With r²SCAN on HSE06 geometries, we obtain for an Au_Si center in 4H-SiC (4H polytype, charge -2, spin 1/2, on the hexagonal site of Si, about Cs symmetry, nucleus: Si with 4 C at 1.80 to 1.90 Å, 3.12 Å from the atom with the most spin, mean of 2 alike) (remark: the isotropic part lacks core polarization) an isotropic ²⁹Si hyperfine coupling a of -10.5 MHz and an axial ²⁹Si hyperfine coupling b (A∥ = a + 2b) of -0.79 MHz.